[transition-state theory on HSE06-D3(BJ)//r2SCAN+rVV10] amorphous SiO2 with 4.1 OH/nm², MoCl5 adsorbed on a full inhibitor layer of (tert-butyl)(dimethylamino)dimethylsilane (bound by SiMe2(tBu)(NMe2) + H* → SiC6H15* + C2H7N; 2.1 per nm²), 1.45 nm² cell (remark: not checked against measurements; one patch of a glass that a learned potential made; the slab has a lower form; with estimated vibrations): activation energy for molecular desorption from the Arrhenius equation at 400 °C = 0.71 eV, log10 of the molecular desorption rate constant in s⁻¹ at 250 °C = 9.6, log10 of the molecular desorption rate constant in s⁻¹ at 400 °C = 11.2, log10 of the molecular desorption rate constant in s⁻¹ at 550 °C = 12.2
[transition-state theory on optB88-vdW//r2SCAN+rVV10] bare W(110) surface, H2O adsorbed on a full inhibitor layer of hexamethyldisilazane (bound by SiMe3(NHSiMe3) → Si2C6H18N* + ½ H2; 2.0 per nm²), 1.48 nm² cell (remark: r2SCAN+rVV10 missed its lab check on layers' densities and losses; includes a rearrangement of the surface; some of the layer's molecules broke further as it was packed): activation energy for molecular desorption from the Arrhenius equation at 250 °C = 0.56 eV, log10 of the molecular desorption rate constant in s⁻¹ at 150 °C = 10.2, log10 of the molecular desorption rate constant in s⁻¹ at 250 °C = 11.5, log10 of the molecular desorption rate constant in s⁻¹ at 350 °C = 12.3, log10 of the molecular desorption rate constant in s⁻¹ at 450 °C = 12.9